Simulation summary

[PBE0-D3(BJ)] the gas-phase reaction Ta(NtBu)Br3 → Ta(NtBu)Br2 + Br: Ta-L bond length in the reactant (L = leaving ligand, bound through Br) = 2.433 angstrom, total Wiberg-Mayer bond order to the leaving ligand = 0.99, relaxed stretching force constant of the bond being broken = 225 N/m, q_Bader(LG), reactant (LG = leaving group) = -0.55 e, electronic dissociation energy to unrelaxed fragments = 452 kJ/mol